With DD-r²SCANH, we obtain for AlF₃ [Fd3̄m] a calculated band gap Eg of 15.54 eV. Experiment gives AlF3 (R-3c) a band gap of 11.0 eV (approximate value). With HSE06+D3, we obtain for SnONH [C2/m] a ΔHf of -0.75 eV per atom. With DFT (r2SCAN), we obtain for WRe [P4/nmm] a ΔHf of 0.09 eV per atom. Calculations on TiTaB₂ [Amm2] (gap: HSE06) with an index that was given by hand (remark: with an index that was given by hand) yield a reticle-induced offset in best focus between two pitches of 5.4 nm, a thickness giving an optical density (OD) of 3 at a wavelength of 193 nm of 48 nm, a dense-line contrast of the mask of 97.4 %, a n (film, λ = 193 nm) of 2.50 and an optical constant k of the film at 193 nm of 2.13.